With HSE06, we obtain for the calcium ruthenium carbide CaRuC [P4/nmm, no. 129] an E_form of 0.03 eV per atom.
Calculations on ordered NiS₀.₅Se₀.₅ [Cmmm, no. 65] with r2SCAN yield an average volume per atom of 17.1 A^3/atom.